Calculated properties

Within r2SCAN, TaAl (space group No. 187) is found to have a density of states N(E) averaged over approximately EF ± 0.2 eV of 0.440 states/eV per atom and a mean carrier speed at the Fermi energy of 6.196 10⁵ m/s.
HfZr (space group No. 187) (+2% (0001) biaxial strain) was studied in r2SCAN, where its density of states N(E) averaged over approximately EF ± 0.2 eV equals 0.741 states/eV per atom, its mean carrier speed at the Fermi energy equals 3.933 10⁵ m/s, its energy difference ΔE with respect to the unstrained lattice equals 11.00 meV per atom and its mean in-plane stress σ∥ (positive = tensile) equals 3.807 GPa.
IrNiSi2 (space group No. 31) was studied in RPBE, where its density of states N(E) averaged over approximately EF ± 0.2 eV equals 0.179 states/eV per atom.
LuGe2 (space group No. 65) was studied in optB86b-vdW, where its density of states N(E) averaged over approximately EF ± 0.2 eV equals 0.375 states/eV per atom.
Within PBEsol, Nb4AsP3 (space group C2) (+3% uniaxial strain along [010], other dimensions held) (remark: doubtful) is found to have a density of states N(E) averaged over approximately EF ± 0.2 eV of 0.143 states/eV per atom.
Within PBE, a two-dimensional (2D) nanosheet of HfNbMoS6 is found to have a density of states N(E) averaged over approximately EF ± 0.2 eV of 0.607 states/eV per atom.
Within PBE, B1 hafnium nitride is found to have a density of states N(E) averaged over approximately EF ± 0.2 eV of 0.316 states/eV per atom and a mean carrier speed at the Fermi energy of 10.58 10⁵ m/s.
Ni2NF (space group No. 115) was studied in PBEsol (remark: doubtful), where its density of states N(E) averaged over approximately EF ± 0.2 eV equals 0.347 states/eV per atom.
Within LAK, Mo4Re (space group No. 12) (+1% (001) biaxial strain) is found to have a density of states N(E) averaged over approximately EF ± 0.2 eV of 0.713 states/eV per atom.
A two-dimensional (2D) nanosheet of TaAsCl (uniaxial Δa/a0 = +3.2% at fixed transverse dimensions, with a the shortest lattice vector) was studied in WC, where its density of states N(E) averaged over approximately EF ± 0.2 eV equals 0.607 states/eV per atom.
Within LDA, Lu6AuHg (space group Pm-3) is found to have a density of states N(E) averaged over approximately EF ± 0.2 eV of 1.326 states/eV per atom.
BaTiO2Te (space group No. 107) (in the unit cell of PbTiO2Te) was studied in PBE, where its density of states N(E) averaged over approximately EF ± 0.2 eV equals 0.266 states/eV per atom.
LiY3Pd2Cd2 (space group No. 166) was studied in WC, where its density of states N(E) averaged over approximately EF ± 0.2 eV equals 0.871 states/eV per atom.
Within PBEsol, CoNiSi2 (space group P21) (on the lattice of RuNiSi2) is found to have a density of states N(E) averaged over approximately EF ± 0.2 eV of 0.464 states/eV per atom.
RuFe (space group No. 8) (+0.5% (001) biaxial strain) was studied in PBEsol (remark: doubtful), where its density of states N(E) averaged over approximately EF ± 0.2 eV equals 1.438 states/eV per atom, its energy difference ΔE with respect to the unstrained lattice equals 1.035 meV per atom and its mean in-plane stress σ∥ (positive = tensile) equals 2.832 GPa.
Within PBEsol, Cu2PbSnTe4 (space group No. 82) (+0.8% (100) biaxial strain) is found to have a density of states N(E) averaged over approximately EF ± 0.2 eV of 0.463 states/eV per atom, an energy difference ΔE with respect to the unstrained lattice of 0.263 meV per atom and a mean in-plane stress σ∥ (positive = tensile) of 0.178 GPa.